Computed values

| Formula | Symmetry | Functional | Result |
|---|---|---|---|
| GaAl6Sb7 | R3m | MACE-MPA-0+D3(BJ) (machine-learned potential) | elastic modulus C$_{44}$ 22.38 GPa |
| InBiC3N6 | R3c | MACE-MPA-0 (machine-learned potential) | elastic modulus C$_{44}$ 19.30 GPa; ν$_{H}$ 0.385; longitudinal acoustic velocity (polycrystalline average) 4.575 km s⁻¹; v$_{t}$ (polycrystal) 1.982 km s⁻¹; elastic Debye temperature θ$_{D}$ 264.6 K |